Simulation summary

## Ba2GeTe5 in Cm, neutral Te vacancy (site 2 of 4), 32-atom cell
r2SCAN meta-GGA results
density of states within about 0.4 eV of the Fermi level: 0.113 states/eV per atom

## NbSe2 in P63/mmc, Nb-site Li (site 1 of 2), substitution level 1/12
HISS results
density of states within about 0.4 eV of the Fermi level: 0.501 states/eV per atom

## ordered ScSi1.5Ge1.5 in C2/m
DFT (PBEsol) results
bulk modulus: 95 GPa

## VHf2C3 in I4/mmm
r2SCAN meta-GGA results
formation energy: -0.82 eV per atom

## Cd2GaZr5 in I4/mcm
PET-OMat-S (machine-learned potential) results
volume: 21.7 Å³ per atom

## FeCoPt2 in Cmmm, Ru substituting for Fe, 1 in 8
DFT (PBEsol) results
substitution energy: 0.85 eV

## Zn5CdO6 in Pm, Zn-site Mn (site 4 of 5), substitution level 1/10
r2SCAN meta-GGA results
net spin moment of the cell: 4.969 μB
largest spin moment on one atom: 4.074 μB

## Ni8PtFe3 in P2/m
DFT-LDA results
density of states within about 0.4 eV of the Fermi level: 0.935 states/eV per atom
spin polarisation near the Fermi level: -56.89 %
largest spin moment on one atom: 2.878 μB

## Ga2Sr3As4 in C2/c, neutral missing Ga atom, 36-atom supercell, referenced to the pure elements
PET-OMat-S (machine-learned potential) results
formation energy: 2.45 eV

## NiRu2Cu2Al5 in Cm
optB86b-vdW results
density of states within about 0.4 eV of the Fermi level: 0.474 states/eV per atom

## CdZn3Be4S2Te6 in Fmm2
HSE06 hybrid DFT results
energy of mixing from Be2Cd2STe3 and Be2Zn2STe3 in the Pmm2 structure: 5.346 meV/atom

## hexagonal CuS, neutral missing Cu atom (4-fold site), 36-atom supercell
DFT (PBEsol) results
density of states within about 0.4 eV of the Fermi level: 0.379 states/eV per atom

## Ni5IrCoMn2 in Cm
PBEsol+DMFT results
theoretical band gap: 0.00 eV

## Nd2O2S in P-3m1, (11-20) surface plane, 3.9 Å thick film
r2SCAN meta-GGA results
remark: doubtful: the reference from which the result counts may be unsound
surface energy: 0.58 J/m²

## NiWP in P-62m
HSE06 hybrid DFT results
theoretical band gap: 0.00 eV

## Zn3CdS2Te2 in Cm, Zn-site Ga (site 6 of 6), substitution level 1/12
DFT (PBEsol) results
remark: doubtful: the moment doesn't fit the electron count, so bands are partly filled on this k-mesh
net spin moment of the cell: 0.579 μB
largest spin moment on one atom: 0.144 μB